* amorphous In-Ga-Zn-O (In:Ga:Zn = 3:2:1), In atom (bonded to 5 O; 2.53 Å from the defect) at interstitial H (charge +1; as a hydroxyl; nearest metals Ga at 2.4 Å, In at 2.5 Å, In at 2.8 Å, In at 2.9 Å and In at 3.0 Å): DFT-r2SCAN (remark: such values missed their lab check, which had only other elements; a learned potential made the glass) C_Q(¹¹⁵In) -166 MHz, EFG asymmetry parameter η 0.84
* amorphous In-Ga oxide (In:Ga = 2:1), In atom (bonded to 6 O at 2.06 to 2.26 Å), defect-free, quenched sample 3: LAK on r2SCAN geometries (remark: such values missed their lab check, which had only other elements; a learned potential made the glass) C_Q(¹¹⁵In) -186 MHz
* amorphous In-Ga-Zn-O (In:Ga:Zn = 3:1:2), In atom (bonded to 6 O; 3.84 Å from the defect) at an O vacancy holding two H (charge +2; as one H on metal and a hydroxyl; the missing O was bonded to 1 In and 2 Zn; nearest metals Zn at 1.9 Å, Zn at 2.0 Å, In at 2.1 Å, In at 3.3 Å and Ga at 3.4 Å): LAK on r2SCAN geometries (remark: such values missed their lab check, which had only other elements; a learned potential made the glass) C_Q(¹¹⁵In) -181 MHz
* amorphous In2O3, In atom (bonded to 6 O; 3.50 Å from the defect) at an O vacancy holding one H (charge -1; as H on metal; the missing O was bonded to 4 In; nearest metals In at 1.9 Å, In at 2.2 Å, In at 2.4 Å, In at 2.4 Å and In at 3.4 Å): HSE06 on r2SCAN geometries (remark: such values missed their lab check, which had only other elements; a learned potential made the glass; it may ionize in a larger cell; metals trap two of the electrons, and in HSE06 such forms are almost never as stable as charge +1; includes a lasting rearrangement of the glass) C_Q(¹¹⁵In) -226 MHz
* amorphous In-Ga-Zn-O (In:Ga:Zn = 4:1:1), In atom (bonded to 5 O and 1 H; to 6 O without the defect; 1.92 Å from the defect) at interstitial H (charge -1; as H on metal; nearest metals Zn at 1.7 Å, In at 1.9 Å, In at 3.1 Å, Zn at 3.2 Å and In at 3.2 Å): DFT-r2SCAN (remark: such values missed their lab check, which had only other elements; a learned potential made the glass; usually not the lowest form at this charge) C_Q(¹¹⁵In) -189 MHz, EFG asymmetry parameter η 0.52
* amorphous oxide of In and Zn in the atomic ratio 5:1, In atom (bonded to 5 O and 1 H; to 6 O without the defect; 2.04 Å from the defect) at an O vacancy holding two H (charge 0; as two H on metals; the missing O was bonded to 2 In and 1 Zn; nearest metals Zn at 2.0 Å, In at 2.2 Å, In at 2.5 Å, Zn at 2.7 Å and In at 3.5 Å): DFT-r2SCAN (remark: such values missed their lab check, which had only other elements; a learned potential made the glass; includes a lasting rearrangement of the glass) C_Q(¹¹⁵In) -120 MHz, EFG asymmetry parameter η 0.69
* amorphous oxide of In and Ga in the atomic ratio 1:2, In atom (bonded to 6 O at 2.03 to 2.52 Å), quenched, defect-free, sample ID 7: r2SCAN with semicore states (remark: such values missed their lab check, which had only other elements; a learned potential made the glass) C_Q(¹¹⁵In) -319 MHz
* amorphous oxide of In and Zn in the atomic ratio 2:1, In atom (bonded to 6 O at 2.13 to 2.27 Å), quenched, defect-free, sample ID 4: r2SCAN with semicore states (remark: such values missed their lab check, which had only other elements; a learned potential made the glass) C_Q(¹¹⁵In) 209 MHz
* amorphous In-Ga-Zn oxide (In:Ga:Zn = 10:1:1), In atom (bonded to 6 O; 2.67 Å from the defect) at interstitial H (charge -1; as a hydroxyl; nearest metals In at 2.7 Å, In at 2.8 Å, Zn at 2.9 Å, In at 3.2 Å and In at 3.3 Å): HSE06 on r2SCAN geometries (remark: such values missed their lab check, which had only other elements; a learned potential made the glass; it may ionize in a larger cell; metals trap two of the electrons, and in HSE06 such forms are almost never as stable as charge +1) C_Q(¹¹⁵In) 192 MHz
* amorphous oxide of In and Ga in the atomic ratio 3:1, In atom (bonded to 6 O at 2.08 to 2.31 Å), quenched, defect-free, sample ID 5: r2SCAN with semicore states (remark: such values missed their lab check, which had only other elements; a learned potential made the glass) C_Q(¹¹⁵In) -131 MHz
* amorphous oxide of In and Zn in the atomic ratio 1:2, In atom (bonded to 6 O; 3.37 Å from the defect) at interstitial H (charge +1; as a hydroxyl; nearest metals Zn at 2.4 Å, Zn at 2.5 Å, Zn at 2.6 Å, Zn at 2.7 Å and In at 2.7 Å): LAK on r2SCAN geometries (remark: such values missed their lab check, which had only other elements; a learned potential made the glass) C_Q(¹¹⁵In) 270 MHz
* amorphous In-Ga-Zn oxide (In:Ga:Zn = 2:1:3), In atom (bonded to 5 O at 2.14 to 2.26 Å), defect-free, quenched sample 4: LAK on r2SCAN geometries (remark: such values missed their lab check, which had only other elements; a learned potential made the glass) C_Q(¹¹⁵In) -250 MHz